DFT results

- ZnIn2SnSb4 [I-42m], (100) surface, 16.0 Å film: r²SCAN ionisation energy 5.1 eV
- NiO2F(110) surface [C222_1], t_film = 7.9 Å: r²SCAN ionisation energy 5.7 eV
- Mg2TaN3(010) surface [C2/m], t_film = 13.9 Å: WC ionisation energy 4.6 eV
- CdGeN2 [I-42d], (110) surface, 3.5 Å film: vdW-DF-C09 ionisation energy 5.3 eV
- Li2O [P42/mnm], (001) surface, 10.7 Å film: PBEsol ionisation energy 4.9 eV
- Bi2Sb2STe5 [Cm], two-dimensional crystal, 2 ML: PBE0@PBE ionisation energy 5.4 eV
- SnZrBr6(11-20) surface [R-3], t_film = 6.8 Å: r²SCAN ionisation energy 7.0 eV
- VPO5 (vanadium oxyphosphate) [P4/nmm], two-dimensional crystal, 1L nanosheet: HSE06+D3 ionisation energy 8.8 eV
- CdI2, sheet: mBEEF ionisation energy 6.9 eV
- Ag2ClBr(110) surface [I-42d], t_film = 8.5 Å: TASK ionisation energy 6.7 eV
- IrAsTe, (010) film, about 12 Å thick, with Se for the outermost Te: r²SCAN ionisation energy 5.5 eV
- Bi2Sb2S3Se3, Sn-for-Sb substitution (6-fold site) in a sheet, site fraction 1/12: HSE06 (remark: doubtful) ionisation energy 5.2 eV
- HfSiC2(010) surface [Pmc2_1], t_film = 12.4 Å: PBEsol ionisation energy 3.8 eV
- InAlAsSb(100) surface [Pmn2_1], t_film = 19.5 Å: HSE12 ionisation energy 5.4 eV
- Cd3ZnS3Te(11-20) surface [P3m1], t_film = 10.3 Å: OFR2 ionisation energy 5.3 eV
- Cs3BAs2(110) surface [C2/c], t_film = 20.2 Å: HSE06 ionisation energy 2.8 eV
- Ca2PbSnO6(010) surface [P2_1/c], t_film = 11.6 Å: PBEsol ionisation energy 6.2 eV
- InAl2As3 [Cc], (010) surface, 6.2 Å film: AM05 ionisation energy 5.1 eV
- Ga2S3 (gallium sesquisulfide) [Cmc2_1], two-dimensional crystal, 1L nanosheet: rVV10 ionisation energy 6.7 eV
- ScAgTe2(001) surface [P-42_1m], t_film = 4.6 Å: r2SCAN+D3(BJ) ionisation energy 5.9 eV
- AgCd2GaO4(100) surface [I-42m], t_film = 7.7 Å: HSE06 ionisation energy 7.7 eV
- Pb3S2I2, thin (110)-oriented layer, thickness t ≈ 12 Å (ordered-cell indices): r²SCAN ionisation energy 5.5 eV
- ZrP2O6F2 [P-3m1], sheet, 2 layers: rVV10 ionisation energy 8.1 eV
- GaNbO4 (gallium orthoniobate) [P2/c], (010)-oriented surface, t_film = 11.1 Å: WC ionisation energy 7.3 eV
- HgZnS2 [R3m], (11-20) surface, 5.9 Å film: r²SCAN ionisation energy 6.1 eV
- KSnH [P21/m], (010) surface, 6.9 Å film: HLE16 ionisation energy 3.2 eV
- Ag2HgSiS3Se(010) surface [Cm], t_film = 7.9 Å: HSE06 ionisation energy 6.7 eV
- Al2PSb [I-42d], (110) surface, 8.2 Å film: r2SCAN+D3(BJ) ionisation energy 5.5 eV
- MnPdO4, two-dimensional crystal: HSE06 ionisation energy 9.2 eV
- Al2Ge2O7 [P21/c], (010) surface, 4.8 Å film: TASK ionisation energy 8.0 eV
- AgInSeTe(11-20) surface [R3m], t_film = 4.4 Å: r²SCAN ionisation energy 5.9 eV
- TlCrO2Cl2 [Pmm2], two-dimensional crystal, 1L nanosheet: r2SCAN+rVV10 (remark: doubtful) ionisation energy 6.9 eV